Simulation summary

At the ωB97M-V//ωB97X-D3(BJ) level, gaseous TaHF⁻ (anion of: fluorohydridotantalum) shows a multiplicity of the most stable spin state of 3.
At the ωB97M-V//PBE0-D3(BJ) level, gaseous Ga(thd) (thd: 2,2,6,6-tetramethyl-3,5-heptanedionato) shows a multiplicity (2S + 1) of the ground state of 1.
According to ωB97M-V//ωB97X-D3(BJ), gaseous CrOCl (name: chlorooxochromium) has a multiplicity of the most stable spin state of 4.
According to ωB97M-V//ωB97X-D3(BJ), gaseous triaz⁺ (cation of: the neutral radical of the 1,3-diisopropyltriazenido ligand) has a multiplicity of the most stable spin state of 1.
According to ωB97M-V//ωB97X-D3(BJ), gaseous Au(CNMe)⁻ (in loosely held pieces, anion of: (methyl isocyanide)gold) has a multiplicity of the most stable spin state of 1.
According to ωB97M-V//PBE0-D3(BJ), gaseous ReI5 has a multiplicity (2S + 1) of the ground state of 3.
At the ωB97M-V//ωB97X-D3(BJ) level, gaseous MoH2Cl3⁻ (anion of: trichlorodihydridomolybdenum) shows a multiplicity of the most stable spin state of 3.
According to ωB97M-V//ωB97X-D3(BJ), gaseous Fe(CO)4(PH3)⁺ (cation of: tetracarbonyl(phosphine)iron) has a multiplicity of the most stable spin state of 2.
According to ωB97M-V//ωB97X-D3(BJ), gaseous TaH⁺ (cation of: tantalum monohydride) has a multiplicity of the most stable spin state of 4.
According to ωB97M-V//ωB97X-D3(BJ), gaseous MoO(Me-amd) (name: (N,N'-dimethylacetamidinato)oxomolybdenum) has a multiplicity of the most stable spin state of 4.
At the ωB97M-V//ωB97X-D3(BJ) level, gaseous TaBr4 shows a lowest-energy spin multiplicity of 2.
At the ωB97M-V//PBE0-D3(BJ) level, gaseous IrF6 shows a multiplicity (2S + 1) of the ground state of 4.
At the ωB97M-V//PBE0-D3(BJ) level, gaseous Re(CO)5 shows a multiplicity (2S + 1) of the ground state of 2.
At the ωB97M-V//ωB97X-D3(BJ) level, gaseous B(CO)⁻ (anion of: carbonylboron) shows a multiplicity of the most stable spin state of 3.
According to ωB97M-V//ωB97X-D3(BJ), gaseous Ru(CO)(NH3)⁺ (cation of: ammine(carbonyl)ruthenium) (remark: a ground state's spin is unsure) has a multiplicity of the most stable spin state of 4.
At the ωB97M-V//PBE0-D3(BJ) level, gaseous ReI3 shows a multiplicity (2S + 1) of the ground state of 5.
At the ωB97M-V//ωB97X-D3(BJ) level, gaseous ZrCpMe (name: (cyclopentadienyl)(methyl)zirconium) shows a multiplicity of the most stable spin state of 3.
According to ωB97M-V//ωB97X-D3(BJ), gaseous PtF6 has a lowest-energy spin multiplicity of 3.
According to ωB97M-V//PBE0-D3(BJ), gaseous Ru(dmp)2 (dmp: 3-dimethylaminopropyl) has a multiplicity (2S + 1) of the ground state of 1.
According to ωB97M-V//ωB97X-D3(BJ), gaseous TiCl3(NH3)⁺ (cation of: amminetrichlorotitanium) has a multiplicity of the most stable spin state of 1.
According to ωB97M-V//ωB97X-D3(BJ), gaseous Co(tmeda)Cl (tmeda: tetramethylethylenediamine) has a lowest-energy spin multiplicity of 3.
At the ωB97M-V//ωB97X-D3(BJ) level, gaseous W(CO)2(NO)⁺ (cation of: dicarbonyl(nitrosyl)tungsten) shows a multiplicity of the most stable spin state of 1.
At the ωB97M-V//ωB97X-D3(BJ) level, gaseous WO2Cl⁻ (anion of: chlorodioxotungsten) shows a multiplicity of the most stable spin state of 1.
According to ωB97M-V//ωB97X-D3(BJ), gaseous FeBr(CO)2⁻ (anion of: bromodicarbonyliron) (remark: spin-contaminated) has a multiplicity of the most stable spin state of 3.
According to ωB97M-V//PBE0-D3(BJ), gaseous Co(acac)2 (acac: acetylacetonato) has a multiplicity (2S + 1) of the ground state of 4.
According to ωB97M-V//ωB97X-D3(BJ), gaseous InMe(OMe)⁻ (anion of: methoxo(methyl)indium) has a multiplicity of the most stable spin state of 1.
According to ωB97M-V//PBE0-D3(BJ), gaseous VMeCl3 has a multiplicity (2S + 1) of the ground state of 2.
At the ωB97M-V//ωB97X-D3(BJ) level, gaseous CF⁻ (anion of: carbon monofluoride) shows a multiplicity of the most stable spin state of 3.
According to ωB97M-V//ωB97X-D3(BJ), gaseous RuO(OH) (name: hydroxooxoruthenium) (remark: a ground state's spin is unsure) has a multiplicity of the most stable spin state of 2.
At the ωB97M-V//ωB97X-D3(BJ) level, gaseous Ru(allyl)(CO)⁻ (anion of: (allyl)(carbonyl)ruthenium) (remark: a ground state's spin is unsure) shows a multiplicity of the most stable spin state of 1.
According to ωB97M-V//ωB97X-D3(BJ), gaseous Ir(acac)(C4H6)⁻ (anion of: (acetylacetonato)(butadiene)iridium) has a multiplicity of the most stable spin state of 2.
According to ωB97M-V//ωB97X-D3(BJ), gaseous VCl3(NCO)⁺ (cation of: trichloro(isocyanato)vanadium) has a multiplicity of the most stable spin state of 1.